Formula  Space group  Method  Result
Cr2MgO6  C2/m  r2SCAN+U  conduction-band density-of-states effective mass 14 mₑ; conduction band effective density of states N_c at 300 K 1.3e+21 cm⁻³; spacing of the two lowest conduction bands in the spin channel of the CBM 0.01 eV; hole effective mass 3.8 mₑ; hole DOS mass m_dh 4.8 mₑ; effective density of states in the valence band at 300 K 2.6e+20 cm⁻³
PbLi2O3  C2/c  DFT (r2SCAN)  conduction-band density-of-states effective mass 0.37 mₑ; conduction band effective density of states N_c at 300 K 5.7e+18 cm⁻³; ΔE to next CB 3.59 eV; hole effective mass 1.7 mₑ; hole DOS mass m_dh 3.8 mₑ; effective density of states in the valence band at 300 K 1.9e+20 cm⁻³
Fe3O2F4  Cmmm  r2SCAN+U  conduction-band density-of-states effective mass 14 mₑ; conduction band effective density of states N_c at 300 K 1.3e+21 cm⁻³; spacing of the two lowest conduction bands in the spin channel of the CBM 0.00 eV; ΔE from CBM to opposite-spin CBM 0.58 eV; hole effective mass 10 mₑ; hole DOS mass m_dh 12 mₑ
InCuCsP6O18  P-1  DFT (r2SCAN)  conduction-band density-of-states effective mass 7.1 mₑ; conduction band effective density of states N_c at 300 K 4.7e+20 cm⁻³; spacing of the two lowest conduction bands in the spin channel of the CBM 2.89 eV; ΔE from CBM to opposite-spin CBM 2.46 eV; hole DOS mass m_dh 13 mₑ; effective density of states in the valence band at 300 K 1.2e+21 cm⁻³
Li2NpSbTe4  P2/m  r2SCAN+rVV10  conduction-band density-of-states effective mass 0.48 mₑ; conduction band effective density of states N_c at 300 K 8.5e+18 cm⁻³; spacing of the two lowest conduction bands in the spin channel of the CBM 0.00 eV; hole effective mass 0.52 mₑ; hole DOS mass m_dh 1.4 mₑ; effective density of states in the valence band at 300 K 4e+19 cm⁻³
GaTeSe2  P1  r2SCAN+rVV10  conduction-band density-of-states effective mass 0.79 mₑ; conduction band effective density of states N_c at 300 K 1.8e+19 cm⁻³; ΔE to next CB 1.00 eV; hole effective mass 1.6 mₑ; hole DOS mass m_dh 2.7 mₑ; effective density of states in the valence band at 300 K 1.1e+20 cm⁻³
Lu2C3N6  R32  DFT (r2SCAN)  conduction-band density-of-states effective mass 7.6 mₑ; conduction band effective density of states N_c at 300 K 5.2e+20 cm⁻³; ΔE to next CB 0.13 eV; hole effective mass 1.1 mₑ; hole DOS mass m_dh 2.4 mₑ; effective density of states in the valence band at 300 K 9.6e+19 cm⁻³
InMgCsF6  Imma  DFT (r2SCAN)  conduction-band density-of-states effective mass 0.63 mₑ; conduction band effective density of states N_c at 300 K 1.3e+19 cm⁻³; ΔE to next CB 2.42 eV; hole effective mass 9.5 mₑ; hole DOS mass m_dh 11 mₑ; effective density of states in the valence band at 300 K 9.7e+20 cm⁻³